{"formula": "SnHf₂GeSi₄O₁₆", "sg": "P4̄m2", "xc": "SevenNet-l3i5 (machine-learned potential)", "volume [Å³ per atom]": 10.7}
{"formula": "CoFe₂ (010) surface", "sg": "Fmmm", "case": "4.0 Å film", "xc": "GGA-PBEsol", "mean distance to the nearest neighbour [Å]": 2.357, "distance between the film's outermost nuclei [Å]": 1.944, "shortest distance between two atoms [Å]": 2.286}
{"formula": "BeLiAs", "sg": "P4/nmm", "case": "neutral vacancy on the As sublattice (V_As), 48-atom cell, from the pure elements", "xc": "DFT-LDA", "remark": "doubtful: it includes the strain energy of another functional's geometry", "defect formation energy [eV]": 3.89}
{"formula": "MoZrS₄", "sg": "Pmma", "xc": "rSCAN", "density of states within about 0.4 eV of the Fermi level [states/eV per atom]": 0.502}
{"formula": "zinc-blende GaAs", "sg": "F-43m", "xc": "PET-OMat-S (machine-learned potential)", "longitudinal speed of sound in a polycrystal [km/s]": 4.671, "transverse speed of sound in a polycrystal [km/s]": 2.753, "elastic Debye temperature [K]": 315.6, "experimental value": "longitudinal speed of sound 5.15 km/s (acoustic velocity for backward Brillouin scattering), transverse speed of sound 3.35 km/s (single crystal, 300 K, piezoelectrically active shear mode), Debye temperature 344 K (0 K)"}
{"formula": "TiSi2-type titanium digermanide", "case": "neutral vacancy on the Ge sublattice (V_Ge), 36-atom cell, Ge-rich", "xc": "GGA-PBEsol", "defect formation energy [eV]": 1.92}
{"formula": "BaZrPI", "sg": "R3m", "case": "(11-20) surface, 6.1 Å film", "xc": "GGA-PBE", "remark": "doubtful: it includes the strain energy of another functional's geometry", "surface energy [J/m²]": 0.44}
{"formula": "Mo₃W (110) surface", "sg": "P4/mmm", "case": "9.0 Å film", "xc": "GGA-PBE", "work function [eV]": 4.63}
{"formula": "NiSi (nickel monosilicide)", "sg": "Pmmn", "case": "(010) surface plane, 9.8 Å film", "xc": "GGA-PBEsol", "surface energy [J/m²]": 1.91}
{"formula": "CuBi", "sg": "P6₃/mmc", "xc": "GGA-PBEsol", "remark": "doubtful", "density of states within about 0.4 eV of the Fermi level [states/eV per atom]": 0.414}
{"formula": "NbBiSn₂O₆", "sg": "R3", "xc": "rev-vdW-DF2", "volume [Å³ per atom]": 17.8}
{"formula": "Pt₂GeSi (100) surface", "sg": "Pmma", "case": "4.9 Å film", "xc": "GGA-PBEsol", "remark": "doubtful", "density of states within about 0.2 eV of the Fermi level [states/eV per atom]": 0.172}